Within GGA-PBEsol, monoclinic potassium cadmium chloride K2CdCl4 (space group C2/m) is found to have an enthalpy of formation of -1.64 eV atom⁻¹.
Within SCAN+rVV10, rhombohedral LaCaNO (space group R3m) is found to have an enthalpy of formation of -2.43 eV atom⁻¹.